Simulation summary

Within r2SCAN, from the optical spectrum, CSe4Y5 (R-3m, rhombohedral) is found to have a plasma frequency of the conduction electrons of 4.27 eV.

Ta11W5 (Pm, monoclinic) was studied in r2SCAN, from the optical spectrum, where its plasma frequency of the conduction electrons equals 7.13 eV.

BiSbTh (P4/nmm, tetragonal) was studied in r2SCAN, from the optical spectrum, where its plasma frequency of the conduction electrons equals 4.44 eV.

Ge7HoRh3 (R-3c, rhombohedral) was studied in r2SCAN, from the optical spectrum, where its plasma frequency of the conduction electrons equals 2.28 eV.

S4Sc3 (C2/m, monoclinic) was studied in r2SCAN+rVV10, from the optical spectrum, where its plasma frequency of the conduction electrons equals 3.13 eV.

CaHg2Bi (I4/mmm) was studied in r2SCAN, from the optical spectrum, where its plasma frequency of the conduction electrons equals 5.44 eV.

AsHgSb (R3m, rhombohedral) was studied in r2SCAN, from the optical spectrum, where its plasma frequency of the conduction electrons equals 2.24 eV.

Within r2SCAN+rVV10, from the optical spectrum, ScTbTe (P4/nmm, tetragonal) is found to have a plasma frequency of the conduction electrons of 2.94 eV.

LaMg4Zn2 (Pnnm, orthorhombic) was studied in r2SCAN, from the optical spectrum, where its plasma frequency of the conduction electrons equals 3.39 eV.

Within PBEsol, from the optical spectrum, IrLa2Y (Pnma, orthorhombic) (wavelength: 633, thickness: 10) is found to have a plasma frequency of the conduction electrons of 2.23 eV.

ScNb2O6 (P21/c) was studied in r2SCAN, from the optical spectrum, where its plasma frequency of the conduction electrons equals 1.93 eV.

Within r2SCAN, from the optical spectrum, AlC2Hf4 (P63/mmc, hexagonal) is found to have a plasma frequency of the conduction electrons of 3.83 eV.

BaCu2KTe4 (I4mm, tetragonal) (wavelength: 633, thickness: 10) was studied in PBEsol, from the optical spectrum, where its plasma frequency of the conduction electrons equals 4.79 eV.

Within r2SCAN, from the optical spectrum, NdPrSb (I4/mmm, tetragonal) is found to have a plasma frequency of the conduction electrons of 3.04 eV.

Within r2SCAN+rVV10, from the optical spectrum, Pd2Se (Pnma, orthorhombic) is found to have a plasma frequency of the conduction electrons of 2.31 eV.

N2SiTi3 (P63/mmc, hexagonal) was studied in r2SCAN, from the optical spectrum, where its plasma frequency of the conduction electrons equals 3.23 eV.